First-principles data

Within r²SCAN with spin-orbit coupling, KY(TeO3)2 in Pnma, No. 62 (geometry optimized with r2SCAN) is found to have a calculated electronic band gap of 3.44 eV. Within AM05, the nickel phosphide Ni2P in P-62m, No. 189 is found to have a magnetic moment of 0.00 μB/atom.